Simulation summary

DFT-PBE gives a S_N center in willemite-II Si3N4 (No. 220) (on 1 of 16 sublattice sites) a ΔE_sub of 5.09 eV. AM05 gives In substituting for Sn (site 2 of 2) in Sn2Si3Ge5 (Cm) (1 in 6) (remark: doubtful: it includes the strain energy of another functional's geometry) a ΔE_sub of 0.24 eV.